DFT results

amorphous SiO$_2$ with 4.1×10¹⁴ OH/cm², bis(cyclopentadienyl)cobalt adsorbed on a full inhibitor layer of (dimethylamino)trimethylsilane (bound by SiMe3(NMe2) + H* → SiC3H9* + C2H7N; 2.8 per nm²), less one molecule per cell,, 1.45 nm² supercell; transition-state theory on HSE06-D3(BJ)//r2SCAN+rVV10 (remark: not checked against measurements; one patch of a glass that a learned potential made; the slab has a lower form; with estimated vibrations); Arrhenius activation energy for molecular desorption (250 °C) 0.66 eV; common logarithm of k$_{des}$ in s⁻¹ for the molecularly adsorbed species leaving intact at 150 °C 8.3; common logarithm of k$_{des}$ in s⁻¹ for the molecularly adsorbed species leaving intact at 250 °C 9.8; common logarithm of k$_{des}$ in s⁻¹ for the molecularly adsorbed species leaving intact at 350 °C 10.8
non-crystalline Si$_3$N$_4$ with 4.3 surface NH$_2$ and 4.3 surface NH per square nanometer, SiHCl3 adsorbed, 1.16 nm² supercell; transition-state theory on optB88-vdW//r2SCAN+rVV10 (remark: not checked against measurements; includes a surface proton's move; one patch of a glass that a learned potential made; the slab has a lower form); Arrhenius activation energy for molecular desorption (250 °C) 0.85 eV; common logarithm of k$_{des}$ in s⁻¹ for the molecularly adsorbed species leaving intact at 150 °C 7.8; common logarithm of k$_{des}$ in s⁻¹ for the molecularly adsorbed species leaving intact at 250 °C 9.7; common logarithm of k$_{des}$ in s⁻¹ for the molecularly adsorbed species leaving intact at 350 °C 11.0; common logarithm of k$_{des}$ in s⁻¹ for the molecularly adsorbed species leaving intact at 450 °C 12.0
amorphous Al$_2$O$_3$ with 7.2×10¹⁴ OH/cm², (benzene)(1,3-cyclohexadiene)ruthenium adsorbed, 1.11 nm² supercell; transition-state theory on rev-vdW-DF2//r2SCAN+rVV10 (remark: not checked against measurements; includes a surface proton's move; one patch of a glass that a learned potential made; the slab has a lower form); Arrhenius activation energy for molecular desorption (250 °C) 0.69 eV; common logarithm of k$_{des}$ in s⁻¹ for the molecularly adsorbed species leaving intact at 150 °C 9.3; common logarithm of k$_{des}$ in s⁻¹ for the molecularly adsorbed species leaving intact at 250 °C 10.9; common logarithm of k$_{des}$ in s⁻¹ for the molecularly adsorbed species leaving intact at 350 °C 11.9; common logarithm of k$_{des}$ in s⁻¹ for the molecularly adsorbed species leaving intact at 450 °C 12.7
clean molybdenum (110) surface, MoO2Cl2 adsorbed on a full inhibitor layer of trimethoxy(phenyl)silane (bound by SiPh(OMe)3 → SiC9H13O3* + ½ H2; 1.3 per nm²), 1.54 nm² supercell; transition-state theory on optB88-vdW//r2SCAN+rVV10 (remark: not checked against measurements; with estimated vibrations); Arrhenius activation energy for molecular desorption (400 °C) 4.23 eV; common logarithm of k$_{des}$ in s⁻¹ for the molecularly adsorbed species leaving intact at 250 °C -22.6; common logarithm of k$_{des}$ in s⁻¹ for the molecularly adsorbed species leaving intact at 400 °C -13.5; common logarithm of k$_{des}$ in s⁻¹ for the molecularly adsorbed species leaving intact at 550 °C -7.7
clean ruthenium (0001) surface, bis(2,4-dimethylpentadienyl)ruthenium adsorbed, 1.01 nm² supercell; transition-state theory on rev-vdW-DF2//r2SCAN+rVV10 (remark: this method missed its lab check on desorption; crowded by its periodic images; the adsorbed molecule has a nearly broken bond); Arrhenius activation energy for molecular desorption (250 °C) 3.23 eV; common logarithm of k$_{des}$ in s⁻¹ for the molecularly adsorbed species leaving intact at 150 °C -18.8; common logarithm of k$_{des}$ in s⁻¹ for the molecularly adsorbed species leaving intact at 250 °C -11.4; common logarithm of k$_{des}$ in s⁻¹ for the molecularly adsorbed species leaving intact at 350 °C -6.5; common logarithm of k$_{des}$ in s⁻¹ for the molecularly adsorbed species leaving intact at 450 °C -2.9
bare W(110), bis(tert-butylimido)bis(dimethylamido)molybdenum adsorbed, 1.48 nm² cell; transition-state theory on rev-vdW-DF2//r2SCAN+rVV10 (remark: this method missed its lab check on desorption); Arrhenius activation energy for molecular desorption (250 °C) 4.85 eV; common logarithm of k$_{des}$ in s⁻¹ for the molecularly adsorbed species leaving intact at 150 °C -33.3; common logarithm of k$_{des}$ in s⁻¹ for the molecularly adsorbed species leaving intact at 250 °C -22.2; common logarithm of k$_{des}$ in s⁻¹ for the molecularly adsorbed species leaving intact at 350 °C -14.7; common logarithm of k$_{des}$ in s⁻¹ for the molecularly adsorbed species leaving intact at 450 °C -9.4
amorphous HfO$_2$ with 6.7×10¹⁴ OH/cm², tetrakis(dimethylamido)hafnium adsorbed on a full inhibitor layer of (diethylamino)trimethylsilane (bound by SiMe3(NEt2) + H* → SiC3H9* + C4H11N; 2.5 per nm²), 1.19 nm² supercell; transition-state theory on optB88-vdW//r2SCAN+rVV10 (remark: not checked against measurements; one patch of a glass that a learned potential made; with estimated vibrations); Arrhenius activation energy for molecular desorption (250 °C) 1.04 eV; common logarithm of k$_{des}$ in s⁻¹ for the molecularly adsorbed species leaving intact at 150 °C 6.7; common logarithm of k$_{des}$ in s⁻¹ for the molecularly adsorbed species leaving intact at 250 °C 9.1; common logarithm of k$_{des}$ in s⁻¹ for the molecularly adsorbed species leaving intact at 350 °C 10.7